Calculated properties

PBE run on Ag1 Cs2 Mn1 S4 (space group No. 82) finished: theoretical density = 3.80 g cm⁻³, energy above the lowest-energy combination of other phases = 64 meV per atom, cohesive energy = 3.23 eV/atom
r²SCAN run on NaYPb (space group F-43m) finished: theoretical density = 5.45 g cm⁻³, energy above the lowest-energy combination of other phases = 148 meV per atom, cohesive energy = 3.05 eV/atom
r²SCAN run on Rb2BaPuO6 (space group R-3) finished: theoretical density = 5.73 g cm⁻³, energy above the lowest-energy combination of other phases = 78 meV per atom, cohesive energy = 4.67 eV/atom
r2SCAN+rVV10 run on Ba1 Ir1 Si1 (space group No. 129) finished: theoretical density = 7.08 g cm⁻³
r2SCAN+U run on As1 F4 Fe2 La1 (space group No. 12) finished: theoretical density = 4.33 g cm⁻³
PBE run on Na3SbS4 (space group Cmc21) finished: theoretical density = 2.75 g cm⁻³, cohesive energy = 3.05 eV/atom
r²SCAN run on Na4FeO4 (space group P-1) finished: theoretical density = 2.98 g cm⁻³, energy above the lowest-energy combination of other phases = -40 meV per atom, cohesive energy = 3.89 eV/atom
r²SCAN run on Mn1 Pt7 (space group No. 225) finished: theoretical density = 19.41 g cm⁻³, energy above the lowest-energy combination of other phases = -2 meV per atom, cohesive energy = 5.65 eV/atom, electronic DOS g(E_F) = 1.15 per eV per atom
r²SCAN run on EuWO4 (space group I41/a) finished: theoretical density = 7.82 g cm⁻³, energy above the lowest-energy combination of other phases = -103 meV per atom, cohesive energy = 6.45 eV/atom
r²SCAN run on CaPdAs (space group P63/mmc) finished: theoretical density = 5.75 g cm⁻³, cohesive energy = 4.07 eV/atom, electronic DOS g(E_F) = 0.79 per eV per atom
PBEsol run on CoOsIr (space group P-3m1) finished: theoretical density = 18.80 g cm⁻³, electronic DOS g(E_F) = 0.93 per eV per atom
r2SCAN+rVV10 run on calcite-type vanadium borate finished: theoretical density = 4.11 g cm⁻³, energy above the lowest-energy combination of other phases = -16 meV per atom, cohesive energy = 6.64 eV/atom
PBE run on B1 Nb3 Si3 Ta2 (space group No. 193) finished: theoretical density = 9.13 g cm⁻³, energy above the lowest-energy combination of other phases = 11 meV per atom, cohesive energy = 7.03 eV/atom, electronic DOS g(E_F) = 0.42 per eV per atom
r2SCAN+U run on Li4 Mn5 O12 (space group No. 5) finished: theoretical density = 4.20 g cm⁻³
r²SCAN run on C4 Fe1 N4 Sr1 (space group No. 12) finished: theoretical density = 2.32 g cm⁻³, energy above the lowest-energy combination of other phases = 348 meV per atom, cohesive energy = 5.68 eV/atom
r²SCAN run on As2 Mg1 Mn2 (space group No. 115) finished: theoretical density = 4.35 g cm⁻³, cohesive energy = 3.34 eV/atom
r2SCAN+U run on Fe4 Ni1 O12 Ti3 (space group No. 1) finished: theoretical density = 4.95 g cm⁻³
r²SCAN run on TiVO2 (space group R-3m) finished: theoretical density = 5.49 g cm⁻³, energy above the lowest-energy combination of other phases = 222 meV per atom, cohesive energy = 6.11 eV/atom, electronic DOS g(E_F) = 0.28 per eV per atom
r²SCAN run on Fe3 Os1 Sb8 (space group No. 10) finished: theoretical density = 8.77 g cm⁻³, energy above the lowest-energy combination of other phases = 65 meV per atom, cohesive energy = 3.49 eV/atom, electronic DOS g(E_F) = 0.31 per eV per atom
r²SCAN run on Cl7 H3 N1 Sb1 (space group No. 1) finished: theoretical density = 2.47 g cm⁻³, energy above the lowest-energy combination of other phases = 73 meV per atom, cohesive energy = 2.59 eV/atom
r2SCAN+rVV10 run on CsCu(OH)3 (space group Cmcm) finished: theoretical density = 3.95 g cm⁻³, energy above the lowest-energy combination of other phases = 77 meV per atom, cohesive energy = 3.69 eV/atom
LAK run on Ba1 Ca1 Si1 (space group No. 62) finished: theoretical density = 3.41 g cm⁻³, energy above the lowest-energy combination of other phases = 8 meV per atom
r²SCAN run on chalcopyrite CuInSe2 (space group I-42d) finished: theoretical density = 5.68 g cm⁻³, energy above the lowest-energy combination of other phases = -35 meV per atom, cohesive energy = 3.40 eV/atom; vs expt.: density 5.77 g/cm³ (chalcopyrite), cohesive energy 3.239 eV per atom (mass spectrometry)
r2SCAN+rVV10 run on Ag2 Ba1 S4 Sn1 (space group No. 23) finished: theoretical density = 5.03 g cm⁻³, energy above the lowest-energy combination of other phases = -30 meV per atom, cohesive energy = 3.97 eV/atom; vs expt.: density 4.994 g/cm³ (orthorhombic, directly measured density)
r²SCAN run on Cu2 La1 O4 Rb1 (space group No. 123) finished: theoretical density = 5.88 g cm⁻³, energy above the lowest-energy combination of other phases = 26 meV per atom, cohesive energy = 4.79 eV/atom
r²SCAN run on Ge3 La2 Rh7 (space group No. 187) finished: theoretical density = 9.60 g cm⁻³, energy above the lowest-energy combination of other phases = 62 meV per atom, cohesive energy = 5.51 eV/atom, electronic DOS g(E_F) = 0.82 per eV per atom
r²SCAN run on Au1 Cs1 Sb1 (space group No. 64) finished: theoretical density = 6.38 g cm⁻³, energy above the lowest-energy combination of other phases = -34 meV per atom, cohesive energy = 2.78 eV/atom
r²SCAN run on Au1 Pb2 (space group No. 62) finished: theoretical density = 11.84 g cm⁻³, energy above the lowest-energy combination of other phases = 40 meV per atom, cohesive energy = 3.06 eV/atom, electronic DOS g(E_F) = 0.44 per eV per atom
r2SCAN+rVV10 run on KAg2LaTe4 (space group Cc) finished: theoretical density = 6.36 g cm⁻³, cohesive energy = 3.58 eV/atom
LDA run on Ti1 Zn1 (space group No. 123) finished: theoretical density = 6.58 g cm⁻³, electronic DOS g(E_F) = 1.07 per eV per atom
r²SCAN run on B2 YIr (space group No. 221), spin-restricted finished: theoretical density = 11.71 g cm⁻³, cohesive energy = 6.48 eV/atom, electronic DOS g(E_F) = 0.41 per eV per atom
PBE run on sodium chromite (space group No. 186) finished: theoretical density = 4.24 g cm⁻³, energy above the lowest-energy combination of other phases = 28 meV per atom, cohesive energy = 4.74 eV/atom